[DFT (r2SCAN)] D011 nickel trialuminide: enthalpy of formation = -0.42 eV per atom; vs lab value: formation enthalpy = -36 kcal/mol (orthorhombic, 298 K)
[hybrid DFT (HSE06)] Ag2SiSe3 (P2_1/c, #14): enthalpy of formation = -0.37 eV per atom
[hybrid DFT (HSE06)] NiPt6Fe2 (Fmmm, #69) (remark: doubtful: it includes the strain energy of another functional's geometry): enthalpy of formation = -0.44 eV per atom
[DFT (r2SCAN)] K2CuIrH6 (P-3m1): enthalpy of formation = -0.35 eV per atom
[r²SCAN-L] NbTaN2 (P3m1, #156) (remark: doubtful: it includes the strain energy of another functional's geometry): enthalpy of formation = -1.24 eV per atom
[SevenNet-l3i5 (machine-learned potential)] Hf3ZrMn4Rh4Ge4 (P-43m): enthalpy of formation = -0.50 eV per atom
[optB88-vdW] Bi2ZnZr6 (P-62m, #189) (remark: doubtful: it includes the strain energy of another functional's geometry): enthalpy of formation = -0.31 eV per atom
[WC] Ru6Mo (C2/m, #12) (remark: doubtful: it includes the strain energy of another functional's geometry): enthalpy of formation = 0.09 eV per atom
[DFT (r2SCAN)] W2VGe3Si3 (I4mm, #107): enthalpy of formation = -0.12 eV per atom
[MACE-MPA-0+D3(BJ) (machine-learned potential)] Sc8Se6TeS5 (P2/m, #10): enthalpy of formation = -1.76 eV per atom
[rVV10] NiCo3Se7S (Cm, #8): enthalpy of formation = -0.29 eV per atom
[r²SCAN+rVV10] Cu3NiCo (I4mm, #107) (remark: doubtful: it includes the strain energy of another functional's geometry): enthalpy of formation = 0.04 eV per atom
[DFT-PBEsol] K5HBr4 (I4/mmm, #139): enthalpy of formation = -1.50 eV per atom
[SevenNet-0 (machine-learned potential)] Ag2HgSiOTe3 (Cm): enthalpy of formation = -0.38 eV per atom
[DFT (r2SCAN)] In3BAs2Sb2 (Cm, #8): enthalpy of formation = -0.08 eV per atom
[PET-OMAD-S (machine-learned potential)] Pt7Ag5 (P2/m): enthalpy of formation = 0.04 eV per atom
[N12] Zr2SSeTe2 (Pm, #6), freestanding sheet, thickness 1 layer (remark: doubtful: it includes the strain energy of another functional's geometry): enthalpy of formation = -1.11 eV per atom
[TM] Zn4Ir8TiZrHf2 (Imm2, #44) (remark: doubtful: it includes the strain energy of another functional's geometry): enthalpy of formation = -0.61 eV per atom
[r²SCAN+SOC] CuPd2Sc (I4/mmm, #139): enthalpy of formation = -0.70 eV per atom
[DFT (r2SCAN)] CuMn4Ti5 (P4/mmm, #123) (remark: doubtful): enthalpy of formation = -0.14 eV per atom
[hybrid DFT (HSE06)] Rh2ScSi (I4/mmm, #139) (remark: doubtful: it includes the strain energy of another functional's geometry): enthalpy of formation = -1.20 eV per atom
[hybrid DFT (HSE06)] ZrRhCuIn (F-43m) (remark: doubtful: it includes the strain energy of another functional's geometry): enthalpy of formation = -0.60 eV per atom
[hybrid DFT (HSE06)] Co7Ge3 (C2/m, #12) (remark: doubtful: it includes the strain energy of another functional's geometry): enthalpy of formation = 0.01 eV per atom
[hybrid DFT (HSE06)] Co3Sc2Si (P6_3/mmc, #194) (remark: doubtful: it includes the strain energy of another functional's geometry): enthalpy of formation = -0.27 eV per atom